{"formula": "AlO2H(100) [Pnma]/CdZnTe2(001) [P-4m2] [zincblende (100)]", "xc": "r2SCAN+rVV10 with HSE06 band edges", "valence offset (film less substrate) [eV]": -3.52, "conduction offset (film less substrate) [eV]": 2.81}
{"formula": "Si(111) [Fd-3m]/CeO2(111) [Fm-3m]", "xc": "r2SCAN+rVV10 with HSE06 band edges", "valence offset (film less substrate) [eV]": 1.77, "conduction offset (film less substrate) [eV]": -0.590}